Calculated properties

- antiparallel bilayer of GaSe-type InS midway between AbbA BaaB and AbbA CbbC stacking, anion positions in capital letters, lowest atomic plane first: rev-vdW-DF2 (remark: not checked against measurements) energy relative to AbbA BaaB stacking 17.50 meV per unit cell, perpendicular distance between facing atomic planes of neighbouring layers 3.078 angstrom
- bilayer of GaSe-type Ga2SeTe (Se-Ga-Ga-Te from the bottom) midway between AbbA BaaB and AbbA CbbC stacking, anion positions in capital letters, lowest atomic plane first: DFT-LDA (remark: not checked against measurements) energy relative to AbbA BaaB stacking 16.44 meV per unit cell, perpendicular distance between facing atomic planes of neighbouring layers 3.337 angstrom, potential step (top vacuum minus bottom vacuum) 591.0 mV
- bilayer of GaSe-type In2SeTe (Se-In-In-Te from the bottom) midway between AbbA BaaB and AbbA CbbC stacking, anion positions in capital letters, lowest atomic plane first: r2SCAN+rVV10 (remark: not checked against measurements) energy relative to AbbA BaaB stacking 19.45 meV per unit cell, perpendicular distance between facing atomic planes of neighbouring layers 3.397 angstrom, potential step (top vacuum minus bottom vacuum) 523.1 mV
- a bilayer of GaSe-type GaInSe2 (Se-In-Ga-Se from the bottom) on GaSe-type GaInSe2 (Se-Ga-In-Se from the bottom) with its upper layer shifted 7/12 of the cell's long diagonal from AbbA AccA stacking, sites lettered from the bottom, anions in capitals, AbbA BaaB is at 1/3: r2SCAN+rVV10 (remark: not checked against measurements) energy relative to AbbA BaaB stacking 11.69 meV per unit cell, perpendicular distance between facing atomic planes of neighbouring layers 3.260 angstrom
- bilayer of GaSe-type Ga2SSe (S-Ga-Ga-Se from the bottom) on GaSe-type Ga2SSe (Se-Ga-Ga-S from the bottom) midway between AbbA BaaB and AbbA CbbC stacking, anion positions in capital letters, lowest atomic plane first: rev-vdW-DF2 (remark: not checked against measurements; sensitive to the choice of valence shells) energy relative to AbbA BaaB stacking 13.13 meV per unit cell, perpendicular distance between facing atomic planes of neighbouring layers 3.218 angstrom